Simulation summary

We ran r²SCAN+rVV10 shifted to the HSE06 gap on Rb2Li2HfTe4 (space group #21) and found that its refractive index n_a at 589 nm is 2.43, its index of refraction for b-polarized light (589 nm) is 2.46 and its refractive index for 589 nm light polarised parallel to the c-axis is 2.40.
We ran r²SCAN+rVV10 on MnSnSe3 (space group #11) and found that its electronic density of states N(E_F) with SO coupling is 0.35 per eV per atom.
We ran r²SCAN+rVV10 on TlAgZrCl6 (space group #163) and found that its energy above the convex hull is 42 meV per atom, its cohesive energy is 3.78 eV per atom, its ρ is 3.89 g/cc and its formation energy with SOC is -1.601 eV per atom.
We ran r2SCAN meta-GGA on Sr2Pt6SiB (space group R-3m) and found that its imaginary part of the interband dielectric function at 3 eV is 11 and its imaginary part of the interband dielectric function at 5 eV is 5.4.
We ran r2SCAN meta-GGA on CaNiSn (space group #62) and found that its average Bader charge of Ca is 1.35 e, its average Bader charge of Ni is -0.77 e and its average Bader charge of Sn is -0.58 e.
When Pt3CuZn6 (space group #11) is calculated with r2SCAN meta-GGA, the DOS at E_F is 0.27 per eV per atom.
When Cd2P6O17 (space group #14) is calculated with r²SCAN shifted to the HSE06 gap, the direct optical absorption onset E_onset at 1 μm⁻¹ is 7.12 eV, the calculated energy difference ΔE (absorption onset minus band gap) is 0.67 eV, the direct optical absorption onset E_onset at 10 μm⁻¹ is 8.09 eV, the absorption coefficient at 589 nm from direct transitions is 0.00 per μm and the ideal solar conversion efficiency of a 0.5 micron thick PV cell without phonon-assisted absorption is 0.0 %.
When K2IrCl4F2 (space group #139) is calculated with HSE06 hybrid DFT, the calculated lowest direct bandgap is 1.79 eV.
When Mg2Ag7Sn2Sb (space group Cmmm) is calculated with r2SCAN meta-GGA, the silver 4d occupation number per atom is 9.8, the occupied Ag 4d band center relative to the Fermi level is -5.01 eV, the tin 5s occupation number per atom is 1.7, the occupied Sn 5s band center relative to the Fermi level is -7.45 eV, the tin 5p occupation number per atom is 3.5 and the occupied Sn 5p band center relative to the Fermi level is -2.85 eV.
When CoFeGe2O6 (space group #15) is calculated with r²SCAN+U, the critical temperature for antiferromagnetic order is 26 K, the mean-field estimate of the ordering temperature is 47 K, the asymptotic Curie temperature is 17 K, the magnon bandwidth is 12 meV and the spin-wave velocity along the fastest direction is 1.4 km/s.
We ran r2SCAN meta-GGA on BaHgO2 (space group #182) and found that its modulus of rigidity is 18.0 GPa, its elastic modulus (E) is 49.0 GPa, its Poisson ratio is 0.36, its ρ is 7.25 g/cc, its bulk modulus is 54.3 GPa and its universal anisotropic index is 1.4.
When Ca2GaGe (space group #11) is calculated with r2SCAN meta-GGA, the real permittivity ε′ at 633 nm is 9.4 and the ε_2 at 633 nm is 17.